DFT results

[PBE+D3(BJ)] Ag5CuSn6 (P-3m1): average volume per atom = 22.0 Å3/atom
[PET-MAD-S 1.6 (machine-learned potential)] Mg1 Pb1 Se1 Te1 (#160): lowest ω_opt(Γ) (< 0 if imaginary) = 57.52 cm⁻¹
[GGA-PBE] CsAg3O2 (P-3m1), -0.8% biaxial strain in the (0001) plane: unit-cell parameter a = 5.755 Å, c-axis lattice parameter = 5.745 Å, ρ = 4.923 g/cc, mean nearest-neighbor separation = 2.358 Å, shortest bond length from Cs to its first coordination sphere = 3.688 Å, maximum distance from Cs to its first-shell neighbors = 4.066 Å
[LDA] MgZnCu (Imma), +2.4% uniaxial strain along [100]: unit-cell parameter a = 5.028 Å, b-axis length = 4.950 Å, c-axis lattice parameter = 6.853 Å, ρ = 5.967 g/cc, mean nearest-neighbor separation = 2.580 Å, shortest bond length from Mg to its first coordination sphere = 2.823 Å
[HSE06@PBE] Sn2SSe3 (P-3m1), +1% biaxial strain in the (0001) plane, other dimensions held: calculated lowest direct bandgap = 1.647 eV
[LDA] Ag4GeSiSb4 (Amm2) (remark: doubtful: it includes the strain energy of another functional's geometry): E_f = 0.28 eV/atom
[optB88-vdW] Ni6 Pd1 Pt1 (#123): electronic DOS in a window of about ±0.2 eV centered on the Fermi energy = 1.654 states/eV per atom, spin polarization around the Fermi energy = -70.24 %, maximum atom-resolved spin moment = 0.725 μB
[GGA-PBEsol] Al2 As1 Sb1 (#156): lowest ω_opt(Γ) (< 0 if imaginary) = 51.81 cm⁻¹
[PET-OMat-S (machine-learned potential)] Ag1 Co1 In1 Sb1 (#31): average volume per atom = 20.3 Å3/atom
[GGA-PBE] ScGa2AlO6 (Cm), +0.75% biaxial strain in the (100) plane: CBM effective mass = 0.34 m0
[PBE+D3(BJ)] Mo1 S4 W1 (#187), at 1.5 gigapascals: unit-cell parameter a = 3.138 Å, c-axis lattice parameter = 11.88 Å, ρ = 6.687 g/cc, mean nearest-neighbor separation = 2.399 Å, shortest bond length from W to its first coordination sphere = 2.403 Å, maximum distance from W to its first-shell neighbors = 2.403 Å
[MACE-MPA-0 (machine-learned potential)] Ta3Mo2CrN6 (P3m1): compression modulus = 367 GPa